First-principles data

1. Ta4VW (space group Pmma, no. 51): PET-OMat-S (machine-learned potential) G_VRH 42.93 GPa, Young's modulus (Voigt–Reuss–Hill average) 120.0 GPa, ω_max(Γ) of the simulation cell 212.6 cm⁻¹, energy relative to the ordered Pmmm structure -4.322 meV atom⁻¹, Poisson's ratio (Voigt–Reuss–Hill average) 0.398, longitudinal wave velocity of the polycrystalline aggregate 4.039 km/s
2. MoRu5 (space group Cmmm, no. 65): PET-MAD-S 1.6 (machine-learned potential) volume per atom 13.9 Å3/atom
3. CsY2TlS4 (space group P-6m2): WC average electron effective mass 0.72 m_0
4. TiMo3S2Te6 (space group P3m1, no. 156), at a pressure of 1.5 GPa: r2SCAN+rVV10 cell length a 3.455 Å, unit-cell parameter c 26.84 Å, density 6.973 g cm⁻³, average nearest-neighbour interatomic distance 2.630 Å, d_min(Te–first shell) 2.701 Å, longest Te bond length in the first coordination shell 2.730 Å
5. ordered Sr0.25Ca0.75Ag (space group P3m1, no. 156), in the unit cell of SrCa3Cu4: HISS theoretical band gap 0.00 eV
6. PbPtO4 (space group I41md, no. 109): PBEsol (remark: doubtful: the gap is so narrow that the bands may be inverted) hole effective mass (harmonic mean over directions) 2.295 m_0
7. Nb2MoIrO8 (space group Imm2, no. 44): PBEsol volume per atom 11.2 Å3/atom
8. BaLaMn2S5 (space group P4/mmm, no. 123), at a pressure of 8 GPa: HSE06 total magnetic moment per atom 0.96 μB/atom
9. C5H8S3 (space group C2/c, no. 15): revM06 theoretical minimum vertical band gap 5.086 eV
10. Sr2AsCl (space group R-3m): BEEF-vdW average electron effective mass 0.29 m_0
11. Cd2Sn2ZnSe5 (space group R3m), at 1.5 GPa: vdW-DF2 mean density of states in a window of roughly ±0.2 eV centred on EF 0.127 states/eV per atom
12. Sc2TaCo (space group Imm2, no. 44), +2% (010) biaxial strain: r²SCAN cell length a 3.279 Å, b-axis lattice constant 4.692 Å, unit-cell parameter c 9.731 Å, density 7.315 g cm⁻³, average nearest-neighbour interatomic distance 2.627 Å, d_min(Co–first shell) 2.442 Å